DFT results

hydroxylated α-cristobalite SiO2(101) (single silanols, 4.9 OH/nm²), band of the bend of OH bonded to Si (mixed with the motion of the slab's own bonds; the lower in wavenumber of 2 such; one mode per cell) at the reacting site after the step O-H* + SiH2I2 → O-SiH2I* + HI, supercell cross-section 1.6 nm²
functional: rev-vdW-DF2
remark: such values missed their lab check in r2SCAN+rVV10; the product may have lower forms; less sure, as it couples to atoms that were held
harmonic vibrational wavenumber ν̃: 819 1/cm

gallium mononitride, Sc_Ga–V_Ga complex, most stable configuration on the diffusion path
functional: HSE
remark: a rival form or path lies close; not checked against measurements
algebraically smallest eigenvalue of P_ij, the elastic dipole tensor, in the -3 charge state with E_F at the valence-band edge (positive if the crystal expands): 9.4 eV
median eigenvalue of P_ij for q = -3 and E_F = E_v (positive = lattice expansion): 13.6 eV
largest elastic dipole eigenvalue at charge -3, Fermi energy at the valence-band maximum (positive if the lattice expands): 13.8 eV